DFT results

- B4P2AsSb (Amm2, orthorhombic), at a pressure of 2.5 GPa: r2SCAN largest As–ligand distance in the first coordination shell 2.097 Å, ΔV/V0 -1.692 %
- YMgRh2Ge2 (P-3m1, trigonal): LDA volume 16.7 Å³/atom
- MoC (Cmcm, orthorhombic), at a pressure of 12 GPa: HSE12 (remark: without LO-TO splitting) highest optical phonon frequency at Γ 596 cm-1
- Lu2C3N6 (R-3c, rhombohedral): MS-PBEl (remark: doubtful: the cell isn't fully relaxed) theoretical minimum direct band gap 4.526 eV
- Ca4SeSF4 (Cmmm, orthorhombic): WC volume 16.6 Å³/atom
- NbMoGe4 (C2/m, monoclinic): HSE06 theoretical electronic band gap 0.00 eV
- In3AlGa2Sb6 (P31m): mBJ hole conductivity effective mass (directional harmonic mean) 0.110 m_0
- BaHOI (P63mc, hexagonal): r2SCAN me* 0.37 m_0
- Rb3TlCl4 (I4/mmm, tetragonal), (100)-plane biaxial strain: +3%, cell clamped out of plane: r2SCAN min. optical phonon freq. at Γ (imag. as negative) -35.89 cm-1, orientationally averaged electronic relative permittivity εr,∞ 2.555, direction-averaged n(0) 1.599
- AlInSbBi (Pmm2, orthorhombic): PBEsol bulk elastic modulus 43 GPa
- RuMn (R-3m, rhombohedral), lattice fixed to that of NiMn: PBEsol (remark: without LO-TO splitting) highest optical phonon frequency at Γ 347 cm-1
- TiCo5S6 (P-31m, trigonal): WC density of states N(E) averaged over approximately EF ± 0.4 eV 0.869 states/eV per atom
- BaPtInSn2 (Imm2): r2SCAN min. optical phonon freq. at Γ (imag. as negative) 49.08 cm-1
- CaRhN (P42/mmc, tetragonal): HISS volume 16.2 Å³/atom
- LuZrTi2P2 (I4mm, tetragonal): PBEsol (remark: without LO-TO splitting) highest optical phonon frequency at Γ 355 cm-1
- NaTlS2 (P-6m2, hexagonal): PBEsol theoretical electronic band gap 0.00 eV